When ZnSnN₂(100) surface in Pca2₁ (8.9-Å-thick slab) is calculated with DFT (PBE), the mean distance to the nearest neighbour is 2.000 Å, the distance between the film's outermost nuclei is 6.881 Å and the shortest distance between two atoms is 1.905 Å. When FeNiB(010) surface in Ima2 (10.0-Å-thick slab) is calculated with DFT (PBEsol), the mean distance to the nearest neighbour is 2.042 Å, the distance between the film's outermost nuclei is 9.020 Å and the shortest distance between two atoms is 1.914 Å.